Ga1 Pt1 Zr1 [P-62c, no. 190], hafnium dopant on a zirconium site, 1 of 12 replaced
functional: PET-OMat-S (machine-learned potential)
energy of substitution: 0.07 eV